First-principles data

We ran ωB97X-D3(BJ) on the reactant complex of the gas-phase insertion WH2Cp2 + SiCl2 → WH(SiHCl2)Cp2 (multiplicity = 1) and found that its W–H distance (bond broken in the reaction) is 1.73 angstrom, its MBO of the W–H bond that breaks in the reaction is 0.64, its r_W–Si (bond formed during the reaction) is 3.03 angstrom, its tungsten-silicon bond order from Mayer analysis for the bond that the reaction forms is 0.45, its r_Si–H (bond formed during the reaction) is 1.86 angstrom and its silicon-hydrogen bond order from Mayer analysis for the bond that the reaction forms is 0.25.

When the transition state of the gas-phase protolysis WH2Cp2 + N2H4 → WH(NH2NH)Cp2 + H2 (on the singlet potential energy surface) is calculated with ωB97X-D3(BJ), the r_W–H (breaking bond) is 2.45 angstrom, the Mayer bond order of the scissile tungsten–hydrogen bond is 0.67, the r_H–N (breaking bond) is 1.08 angstrom, the Mayer bond order of the scissile hydrogen–nitrogen bond is 0.73, the incipient W–N bond distance is 2.21 angstrom and the forming-bond W-N Mayer BO is 0.52.